Calculated properties

HSE06 run on CaGeO3 (space group R-3c) finished: net moment = 0.00 μB per atom